First-principles data

Task: estimate the r2SCAN result for a 2D sheet of SnZrTeS3 (remark: doubtful).
Answer: electron work function 5.70 eV